First-principles data

| Formula | Symmetry | Case | Theory | Remark | Surface energy [J/m²] |
|---|---|---|---|---|---|
| cubic PtAsSe (100) | P213 | - | r2SCAN+rVV10 | - | 0.61 |
| AgO | Pm-3n | (100) surface | r2SCAN meta-GGA | perhaps lowered by a distortion | 0.96 |
| cubic Ta4ZnGaC (311) | F-43m | - | r2SCAN meta-GGA | - | 2.66 |
| trigonal NaYZn2Te4 (01-14) | P-3m1 | - | r2SCAN+rVV10 | - | 0.45 |
| rhombohedral Zr6Ti2Re (01-12) | R-3 | - | r2SCAN meta-GGA | - | 1.81 |
| triclinic Al11O15N (110) | P1 | - | r2SCAN meta-GGA | may be polar | 1.76 |
| tetragonal Ti5NbTe2 (212) | P-4m2 | - | r2SCAN+rVV10 | - | 1.68 |
| monoclinic LiY3MgAs4 (113) | P2/m | - | r2SCAN+rVV10 | - | 0.87 |
| orthorhombic Be6B2S (011) | Immm | - | r2SCAN meta-GGA | - | 1.02 |
| Sr2SnO4 | P42/ncm | (100) surface | r2SCAN meta-GGA | - | 1.11 |
| tetragonal Cu2SiP2 (110) | I-42d | - | r2SCAN meta-GGA | - | 0.73 |
| monoclinic AgIn(SeO4)2 (001) | C2/m | - | r2SCAN meta-GGA | - | 0.35 |
| LiGa6Si | Cmce | (011) surface | r2SCAN+rVV10 | - | 1.07 |
| rhombohedral ordered Ga0.2Al0.8N (11-26) | R3m | - | r2SCAN meta-GGA | - | 2.68 |
| ZrRuSi2 | Cmcm | (132) surface | r2SCAN meta-GGA | - | 1.67 |
| cubic mercury indium selenide (HgIn2Se4) | Fd-3m | (311) surface | r2SCAN+rVV10 | - | 0.48 |
| rhombohedral SrPbHg6Ti8O24 (10-11) | R3 | - | r2SCAN meta-GGA | - | 0.61 |
| CaTa2O6 | P-31m | (10-11) surface | r2SCAN meta-GGA | - | 0.80 |
| orthorhombic Ga3GeSbAs2 (010) | Pmn21 | - | r2SCAN+rVV10 | - | 0.70 |
| cubic ordered CdSe0.25S0.75 (100) | P-43m | - | r2SCAN meta-GGA | - | 0.57 |
| monoclinic PbSnGe2Te4 (11-3) | Cm | - | r2SCAN+rVV10 | - | 0.36 |
| WC-type zirconium monotelluride (21-31) | - | - | r2SCAN meta-GGA | - | 0.95 |
| RuRh3 | R-3m | (10-17) surface | DFT (PBEsol) | - | 2.77 |
| trigonal Rh6Sn5Bi (0001) | P31m | same orientation, cut at a different position | r2SCAN meta-GGA | - | 1.24 |
| monoclinic Be2AlF7 (11-1) | C2 | - | r2SCAN meta-GGA | - | 0.92 |
| Pd2Cu11Zn7 | Pmmm | (301) surface | r2SCAN meta-GGA | - | 1.43 |
| triclinic Sc3ZnAl7Ge (001) | P-1 | - | r2SCAN meta-GGA | - | 1.21 |
| tetragonal ThNi2Si2 (001) | I4/mmm | treated as non-magnetic | r2SCAN meta-GGA | - | 1.91 |
| rhombohedral NiCr2GeO6 (0001) | R3 | - | r2SCAN+U | - | 1.60 |
| tetragonal LiCuFeSnS4 (123) | I-4 | - | r2SCAN meta-GGA | may be polar | 0.49 |
| orthorhombic Li2HgTe2 (110) | Fdd2 | - | r2SCAN+rVV10 | - | 0.31 |
| rhombohedral KInHf2N4 (0001) | R-3m | - | r2SCAN meta-GGA | may be polar | 1.94 |